Calculated properties

Calculations on Pd5Au6Sn (Immm) with r²SCAN yield an unscreened intraband plasma energy of 5.25 eV, a lowest principal unscreened plasma frequency of 5.18 eV, a plasmonic figure of merit −ε′/ε″ at 633 nm of 0.59, an α_s (opaque sample) of 33 %, a luminous transmittance T_lum for a 10 nm thin film of 30 % and a bandwidth of hyperbolic dispersion of 0.00 eV.
With r²SCAN+rVV10, we obtain for CsRbGeTeS2 (C2/m) an energy separation between the two highest valence bands of 0.09 eV.